Computed values

Formula & Space group & Case & Theory & Remark & Resistivity ρ at 300 K [μΩ cm] \\
\hline
Zr$_{2}$VCN$_{2}$ & #156 & cell parameters taken from Ti$_{2}$VCN$_{2}$ & DFT (PBEsol) & - & 24 \\
Ru$_{3}$Cu & #187 & - & DFT (PBEsol) & - & 10 \\
IrSn$_{2}$ & #225 & - & DFT (r2SCAN) & - & 15 \\
TaW$_{2}$Nb & #216 & cell parameters taken from TaW$_{2}$Mo & DFT (r2SCAN) & doubtful & 6 \\